Formula; Space group; Method; Result
C14 FeBe₂; P6₃/mmc, #194; r²SCAN; bulk elastic modulus 154 GPa
TiNbMn₄; R3m, #160; r²SCAN; volumetric mass density 7.09 g cm⁻³
CaCoNi; Imma, #74; r²SCAN; "colour parameter L* 82; color coordinate a* -1; CIELAB b* 7; C* (CIELAB color) 7"
Cu₃MnSe₂S₂; C2, #5; r²SCAN; calculated Eg 0.00 eV